Compound  Case  Theory  Remark  Change in electron barrier height, ΔΦ<sub>B</sub>,n (positive = higher EWF) [eV]
La_Ta in the TaN(001)/a-SiO<sub>2</sub>/TaN(001) stack with 4.0 excess O per nm²  site in the electrode's interface layer (interface 1), CN(N) = 5, CN(O) = 1, 8.0×10¹³ cm⁻²  HSE06  one site in one model; includes another atom's leaving its site; only its sign was checked against measurements  -0.08
interstitial F in a TiN(001)/m-HfO<sub>2</sub>(010)/TiN(001) stack with an excess of 7.5 O per nm²  in the electrode, 2.4 Å from interface 1, 9.4×10¹³ cm⁻²  HSE06  one site in one model; the defect moves or rebonds away from this site; includes a wider rearrangement of the stack; only its sign was checked against measurements  0.06